First-principles data

At the DFT-HSE06 level, the intermetallic MgLaNiAl(110) surface (Cmc2$_{1}$) (4.0 Å film) (remark: doubtful: it includes the strain energy of another functional's geometry) shows a surface formation energy of 1.1 J m-2.
At the r²SCAN+D3(BJ) level, the intermetallic ScPdIn$_{2}$(110) surface (C2/m) (6.7 Å film) (remark: doubtful: it includes the strain energy of another functional's geometry) shows a surface formation energy of 1.3 J m-2.
According to DFT-r2SCAN, the (010) surface of Na2Li2NpO5 (Cm) (6.7 Å film) (remark: doubtful: it includes the strain energy of another functional's geometry) has a surface formation energy of 0.6 J m-2.
According to DFT-PBEsol, the intermetallic Ru$_{2}$Ni(001) surface (Cmcm) (4.2 Å film) has a surface formation energy of 2.7 J m-2.
At the r²SCAN+SOC level, the Br1 Na1 O2(010) surface (P2$_{1}$/c) (17.0 Å film) (remark: doubtful: it includes the strain energy of another functional's geometry) shows a surface formation energy of 0.2 J m-2.
According to rigid-ion Morse (force field), the (100) facet of barium magnesium oxide (BaMgO$_{2}$) (P4/nmm) (5.9 Å film) has a surface formation energy of 1.1 J m-2.
At the DFT-PBEsol level, the intermetallic Ir$_{3}$Co$_{4}$(101) surface (I4/mmm) (7.9 Å film) shows a surface formation energy of 2.9 J m-2.
According to DFT-HSE06, the intermetallic ScZr$_{2}$Co(001) surface (Pnma) (8.5 Å film) (remark: doubtful: it includes the strain energy of another functional's geometry) has a surface formation energy of 1.8 J m-2.
At the rMS-RPBEl level, the Cl1 K1 Mo1 O5 P1(100) surface (P4/nmm) (6.4 Å film) (remark: doubtful: it includes the strain energy of another functional's geometry) shows a surface formation energy of 0.1 J m-2.
According to DFT-r2SCAN, the (11-20) surface of ScInSe2 (R3m) (3.8 Å film) has a surface formation energy of 0.4 J m-2.
At the DFT-r2SCAN level, the intermetallic La$_{3}$RuSn(010) surface (P2$_{1}$/m) (7.2 Å film) (remark: doubtful: it includes the strain energy of another functional's geometry) shows a surface formation energy of 1.0 J m-2.
At the PET-MAD-S 1.6 (machine-learned potential) level, the 2H delafossite AgAlO$_{2}$(10$\bar{1}$0) surface (10.0 Å film) shows a surface formation energy of 1.0 J m-2.